Calculated properties

Crystal & System & Theory & Remark & Vertical level above valence band of 4H-SiC (charge +2 to +1) [eV] & Relaxation energy after the vertical transition (charge +2 to +1) [eV] & Mass-weighted displacement ΔQ between the charge states (+2/+1) [amu^½ Å] \\
\hline
interstitial H near the interface of nitrided SiO2 on the polar faces of 4H-SiC & 1.1 Å into the amorphous SiO2 from interface 1, the Si face, (0001), of 4H-SiC against nitrided SiO2, bonded to 1 C at charge +2, bonded to 1 Si at charge -1 & HSE06 & one site in one model; one charge is only metastable; includes a wider rearrangement of the stack; this method missed its lab check; includes rebonding & 1.60 & 1.86 & 6.1 \\